DFT results

[r2SCAN+U] AgMnRhCl6 (P-31c): ⟨μ_spin(Mn)⟩ including induced moments = 5 μ_B
[r²SCAN] Bi2MnPdO6 (R3): ⟨μ_spin(Mn)⟩ including induced moments = 4.84 μ_B
[r2SCAN+rVV10] C12H12CoN4O4 (C2/c): ⟨μ_spin(Co)⟩ including induced moments = 3 μ_B
[r²SCAN] KPt(PO4)2 (P-3): ⟨μ_spin(Pt)⟩ including induced moments = 0.95 μ_B
[r2SCAN+rVV10] LiAgTcBr6 (P-31c): ⟨μ_spin(Tc)⟩ including induced moments = 3 μ_B
[r²SCAN] VMoAs4 (Cm): ⟨μ_spin(V)⟩ including induced moments = 0.70 μ_B
[r2SCAN+rVV10] C10H12MnN2O6 (C2/c): ⟨μ_spin(Mn)⟩ including induced moments = 5 μ_B
[r2SCAN+U+rVV10] K2NaCrCl6 (Fm-3m): ⟨μ_spin(Cr)⟩ including induced moments = 3 μ_B
[r2SCAN+U] MgFeF4 (C2/c): ⟨μ_spin(Fe)⟩ including induced moments = 4 μ_B
[r²SCAN] GdAgO2 (P63/mmc): ⟨μ_spin(Gd)⟩ including induced moments = 7 μ_B
[r2SCAN+U] SrCo(PO4)2 (C2/m): ⟨μ_spin(Co)⟩ including induced moments = 1 μ_B
[r²SCAN] RbCoO2 (I-42d): ⟨μ_spin(Co)⟩ including induced moments = 3.44 μ_B
[r²SCAN] SrLaZn2 (P4/mmm): ⟨μ_spin(La)⟩ including induced moments = 0.28 μ_B
[r2SCAN+rVV10] InAl2Br8 (C2/m): ⟨μ_spin(In)⟩ including induced moments = 1 μ_B
[r2SCAN+U+rVV10] MnBr2·2H2O (C2/m): ⟨μ_spin(Mn)⟩ including induced moments = 5 μ_B
[r2SCAN+U] SrCoSbO5 (C2/c): ⟨μ_spin(Co)⟩ including induced moments = 4 μ_B